| Formula | Symmetry | Case | Functional | Remark | Result |
|---|---|---|---|---|---|
| non-crystalline SiO₂ with 4.1 surface OH groups per square nanometer | - | reaction O-[C4H12NSi]* + Mo(NtBu)2(NMe2)2 → O-Mo(NtBu)2(NMe2)* + [C4H12NSi]NMe2 (Mo(NtBu)2(NMe2)2 = bis(tert-butylimido)bis(dimethylamido)molybdenum) at a full inhibitor layer of bis(dimethylamino)dimethylsilane (bound by SiMe2(NMe2)2 + H* → SiC4H12N* + C2H7N; 2.1 per nm²), 1.45 nm² supercell | r2SCAN+rVV10 | not checked against measurements; from a constrained structure, not a true saddle; one patch of a glass that a learned potential made; the slab has a lower form | apparent barrier (transition state vs. separated reactants) 1.26 eV; activation barrier from the adsorbed state 2.05 eV |
| rhombohedral lithium metaniobate | R3c | Cr in an interstitial position (Crᵢ) | r2SCAN meta-GGA | a lower state may be missing | number of unpaired electrons (q = +2) 2; Cr local moment for q = +2 (PAW sphere) 2.17 Bohr magnetons |
| amorphous indium gallium oxide with an atomic In:Ga ratio of 3:1 | - | In atom (with a share of the trapped electrons; neighbours O at 2.13, 2.21, 2.27 and 2.27 Å; nearest metal In at 2.72 Å; 5.64 Å from the defect) at interstitial H (charge -1; as a hydroxyl; nearest metals In at 2.6 Å, In at 2.6 Å, In at 2.6 Å, In at 2.8 Å and In at 3.1 Å) | LAK on r2SCAN geometries | such values missed their lab check, which had only other elements; a learned potential made the glass; it may ionize in a larger cell; metals trap two of the electrons, and in HSE06 such forms are almost never as stable as charge +1; includes a lasting rearrangement of the glass | quadrupole coupling constant C_Q of ¹¹⁵In -296 MHz; asymmetry parameter η of the electric field gradient tensor 0.22 |
| clean (110) surface of Mo | - | reaction TaCl5 → TaCl4* + Cl* (dissociative adsorption), 1.12 nm² surface cell | RPBE//r2SCAN+rVV10 | not checked against measurements; other bonds change too | energy of reaction, from isolated reactants to product -2.84 eV |
| bare Ru(0001) | - | C atom (bonded to 3 H and C) of intact adsorbed Si(nPr)Cl3, coverage 0.99 per nm² | RPBE ΔSCF on r2SCAN+rVV10 geometries | its lab check passed, but had no case like this; at best metastable, as a reacted form is lower | C 1s binding energy (referenced to the Fermi level, calibrated to one measured line) 284.54 eV |
| amorphous In-Ga-Zn oxide (In:Ga:Zn = 1:1:4) | - | Zn atom (neighbours O at 1.93, 1.95 and 1.95 Å; nearest metal Zn at 2.85 Å; 1.87 Å from the defect) at an O vacancy (charge +1; the missing O was bonded to 4 Zn; nearest metals Zn at 1.9 Å, Zn at 1.9 Å, Zn at 2.7 Å, Zn at 2.7 Å and Zn at 3.4 Å) | HSE06 on r2SCAN geometries | a learned potential made the glass; it may ionize in a larger cell; this form is never the stable one in HSE06 | atomic s spin population ρs in the PAW sphere 0.028 electrons; α minus β p-electron population in the atom's PAW sphere 0.034 electrons; d contribution to the atomic spin moment inside the PAW sphere 0.015 electrons |
| amorphous In-Ga-Zn-O (In:Ga:Zn = 1:3:6) | - | O atom (bonded to 1 Ga and 2 Zn; 3.89 Å from the defect) at interstitial H (charge +1; as a hydroxyl; nearest metals Zn at 2.4 Å, Ga at 2.5 Å, Zn at 2.6 Å, Zn at 2.8 Å and Zn at 2.9 Å) | r2SCAN meta-GGA | not checked against measurements; a learned potential made the glass; without the cell's charged background, about 0.2 eV higher per unit of positive charge; with the core hole its sign may differ | initial-state O 1s core-level binding energy shift relative to the O average in the defect-free film 0.23 eV; initial-state contribution to the O 1s binding energy shift, referenced to the same atom with no defect present 0.03 eV |
| pseudomorphic Zn/Rh(111) | - | - | DFT (PBEsol) | the same calculation in r2SCAN+rVV10 missed its lab check on wetting | ΔE per atom for adding monolayer 1 from unstrained bulk metal (< 0 for wetting) -0.85 eV; incremental formation energy per atom of layer 2 vs. unstrained bulk metal -0.10 eV; incremental formation energy per atom of layer 3 vs. unstrained bulk metal -0.04 eV; difference in surface energy between the 1 ML-covered and clean substrate, film atoms referenced to the bulk metal -2.20 J m⁻²; average energy per atom to desorb the whole first monolayer as free atoms 2.43 eV; energy per atom for the first ML to go subsurface, under the outermost substrate layer 0.27 eV |